| formula | symmetry | case | method | remark | result |
|---|---|---|---|---|---|
| RuIn₂ | Fddd | neutral point defect V_Ru, 24-atom cell, In-rich | r2SCAN meta-GGA | doubtful: it includes the strain energy of another functional's geometry | defect formation energy 0.9 eV |
| Cd2TeS | P-4m2 | - | GGA-PBE | - | lattice constant a 4.446 Å; lattice constant c 6.253 Å |
| ordered Hf₀.₅Ti₀.₅O₂(010) surface | Pc | 9.4 Å film | GGA-PBE | doubtful: it includes the strain energy of another functional's geometry | surface energy 0.9 J/m2 |
| TiPdSi₂(100) surface | P2₁/m | 9.7 Å film | GGA-PBEsol | - | density of states within about 0.2 eV of the Fermi level 0.503 states/eV per atom |